1. intermetallic Ba2Sn (Pnma, No. 62), Ba-site Na (Na_Ba), direct coordinates 0.15 0.25 0.58, Wyckoff symbol 4c: DFT-HSE06 transition level above valence band (0/-1) 0.00 eV, transition level below conduction band (0/-1) 0.36 eV
2. Ba2Sc2(B2O5)(BO3)2 (C2/c, No. 15), Sc-site Zr (Zr_Sc), direct coordinates 0.25 0.25 0, Wyckoff symbol 4c: r2SCAN with HSE06 band edges (remark: further charges may be stable) transition level above valence band (+1/0) 4.40 eV, transition level below conduction band (+1/0) 0.92 eV
3. polar orthorhombic HfO2 (Pca21, No. 29), La–vacancy defect pair (La_Hf–V_O): PBE0 transition level above valence band (+2/+1) 0.79 eV, transition level above valence band (+1/0) 4.33 eV, transition level above valence band (0/-1) 5.00 eV, transition level above valence band (-1/-3) 5.80 eV
4. Ba3Ca2Si2N6 (C2/c, No. 15), Si vacancy (V_Si): DFT-HSE06 transition level above valence band (-2/-4) 2.25 eV, transition level below conduction band (-2/-4) 0.39 eV
5. SrCa3Hf4O12 (Pm), N on O's site, site 2c at 0.69 0.31 0.66: DFT-HSE06 (remark: further charges may be stable) transition level above valence band (+3/+2) 1.49 eV, transition level below conduction band (+3/+2) 4.58 eV, transition level above valence band (+2/0) 1.79 eV, transition level below conduction band (+2/0) 4.28 eV, transition level above valence band (0/-1) 2.26 eV, transition level below conduction band (0/-1) 3.81 eV
6. Ba7Zr(BO3)6 (R-3, No. 148), O vacancy (V_O), 18f lattice site located at 0.04, 0.87, 0.17: DFT-HSE06 transition level above valence band (+2/+1) 2.95 eV, transition level below conduction band (+2/+1) 2.79 eV, transition level above valence band (+1/0) 3.39 eV, transition level below conduction band (+1/0) 2.35 eV, transition level above valence band (0/-1) 5.34 eV, transition level below conduction band (0/-1) 0.41 eV
7. Tb3ONSe2 (C2/m), C on O's site: r2SCAN with HSE06 band edges (remark: further charges may be stable; 4f levels left out) transition level above valence band (+4/0) 1.32 eV, transition level below conduction band (+4/0) 1.61 eV, transition level above valence band (0/-1) 1.47 eV, transition level below conduction band (0/-1) 1.47 eV, transition level above valence band (-1/-2) 2.32 eV, transition level below conduction band (-1/-2) 0.61 eV